According to PET-OMat-S (machine-learned potential), the (1 0 0) facet of Ag₄Zn₅ (I4/mmm) (8.2 Å film) has an E_surf of 0.8 J/m^2.
According to rMS-RPBEl, the (101̄1) facet of Y₃Se₂ (R3̄c) (11.3 Å film) (remark: doubtful: it includes the strain energy of another functional's geometry) has an E_surf of 0.7 J/m^2.
According to PBEsol, the (010) surface of Ag2TeS3 (Cc) (17.0 Å film) has an E_surf of 0.3 J/m^2.
At the SevenNet-0+D3(BJ) (machine-learned potential) level, the (1 0 0) facet of Rb₂TiCl₄Br₂ (I4/mmm) (10.7 Å film) shows an E_surf of 0.2 J/m^2.
According to PET-OMat-S (machine-learned potential), the (1 1 0) facet of Ru₂NiAl₂ (I4mm) (8.3 Å film) has an E_surf of 1.9 J/m^2.
At the r2SCAN+rVV10 level, the (1 1 0) facet of HfTe₄ (P4/mcc) (13.8 Å film) shows an E_surf of 0.3 J/m^2.
According to optPBE-vdW, the (001) surface of Hf2CoNi6 (C2/m) (5.9 Å film) (remark: doubtful: it includes the strain energy of another functional's geometry) has an E_surf of 2.3 J/m^2.
According to PBEsol, the (0 0 1) facet of CoCu₃Sn₆ (P2₁/c) (9.1 Å film) has an E_surf of 0.9 J/m^2.
At the r2SCAN level, the (112̄0) facet of Mg₄IrPtAl₂ (P6̄m2) (10.8 Å film) shows an E_surf of 1.4 J/m^2.
At the HSE06 level, the (010) surface of Sr2HfTe4 (Pbam) (13.1 Å film) shows an E_surf of 0.5 J/m^2.
According to PBEsol, the (0 0 1) facet of Cr₂Hf₂C₃ (C2/m) (9.7 Å film) has an E_surf of 2.4 J/m^2.
At the HSE06 level, the (0 1 0) facet of Nb₅Cr (Cmmm) (20.0 Å film) (remark: doubtful: it includes the strain energy of another functional's geometry) shows an E_surf of 2.2 J/m^2.